First-principles data

We ran vdW-DF2 on MoF6 adsorbed on Mo(110), with half a layer of O in threefold hollows (2×1) (coverage 0.89 per nm², intact) (remark: partly dissociated, with a bond stretched by over 18%; at best metastable, as a reacted form is lower in r2SCAN+rVV10; a bond of the surface opens) and found that its min. d(F–Mo), adsorbate F to surface Mo is 2.25 Å.